## MnP-type NiGe
anisotropic Eliashberg theory in r2SCAN results
anisotropic Eliashberg Tc with the r2SCAN functional (incl. SOC correction, if any): 0.0 K

## Y2WO6 [P212121]
r2SCAN, Reuss's bound at 300 K results
r2SCAN Reuss-averaged bulk modulus at 300 K: 142.9 GPa

## L10 CoNi
DFT-r2SCAN results
theoretical E<sub>g</sub>: 0.00 eV

## Ba<sub>3</sub>Sc<sub>2</sub>Ir<sub>2</sub>O<sub>12</sub> [Pn-3m, #224], (100)-oriented surface
DFT-r2SCAN results
γ<sub>surf</sub>: 1.17 J m⁻²

## monoclinic Li₅US₅ [#12]
DFT-r2SCAN results
min ω<sub>opt</sub>(Γ): 73 cm-1

## HgAl2SiAs4 [P-42m]
r2SCAN+rVV10 results
formation enthalpy: -0.26 eV/atom

## CaAl<sub>2</sub>O<sub>4</sub> [R3m, #160]
DFT-r2SCAN results
density: 1.97 g/cm³
energy above the convex hull of competing phases: 164 meV/atom
cohesive energy (E<sub>coh</sub>): 6.11 eV/atom
experiment: CaAl2O4 (P21/c): density 2.98 g/cm³

## CdMoSeO<sub>6</sub> [P2<sub>1</sub>2<sub>1</sub>2, #18]
r2SCAN+rVV10 results
formation enthalpy: -1.52 eV/atom

## Ba<sub>4</sub>Bi<sub>2</sub>Cd<sub>2</sub>O<sub>10</sub>(O<sub>2</sub>) [Amm2, #38]
r2SCAN+rVV10 results
density: 7.31 g/cm³
energy above the convex hull of competing phases: 113 meV/atom
cohesive energy (E<sub>coh</sub>): 4.40 eV/atom
D(E<sub>F</sub>): 0.14 per eV per atom

## Na<sub>2</sub>S<sub>3</sub> [Cm, #8]
r2SCAN+rVV10 results
pressure dependence of the mean index of refraction d⟨n⟩/dP: 45.56 10⁻³ per GPa
maximum stress-optic coefficient: 56.6 per TPa
maximum M<sub>2</sub> (longitudinal acoustic mode): 126.87 10⁻¹⁵ s³/kg
maximum n⁷p²/(ρv) for Brillouin scattering: 3359 10⁻⁹ m² s/kg

## YbHg2 [P6/mmm]
linear response in r2SCAN results
e-ph coupling parameter λ from the r²SCAN meta-GGA: 0.30

## Ir<sub>2</sub>GaGe [Pmn2<sub>1</sub>, #31]
r2SCAN+rVV10 results
formation enthalpy: -0.30 eV/atom